delafossite ScCuO2 in R-3m, +1% biaxial strain in the (11-20) plane
functional: r2SCAN
energy relative to the unstrained structure: 2.693 meV/atom
average in-plane normal stress (+ tensile, − compressive): 3.364 GPa

CoTiGe in P6₃/mmc
functional: HSE06
polycrystalline shear modulus in the Voigt-Reuss-Hill approximation: 81.38 GPa
Young's modulus (Voigt–Reuss–Hill average): 213.4 GPa
C11: 325.8 GPa
C12: 138.5 GPa
C13: 127.0 GPa
C33: 266.8 GPa

Ag4Cd2Si2SeS7 in Pm
functional: PET-OMat-S (machine-learned potential)
polycrystalline shear modulus in the Voigt-Reuss-Hill approximation: 16.55 GPa
Young's modulus (Voigt–Reuss–Hill average): 44.98 GPa
maximum phonon frequency at Γ (simulation cell): 486.5 cm⁻¹
mixing energy relative to Ag₂CdSiS₄ and Ag₂CdSiSe₄ in the Pmn21 structure: 3.578 meV/atom
isotropic Poisson ratio (VRH): 0.359
polycrystalline longitudinal sound velocity: 4.074 km/s

strontium pyroantimonate in Imma, -1.6% equibiaxial strain in (001)
functional: r2SCAN
mean atomic volume: 13 Å^3/atom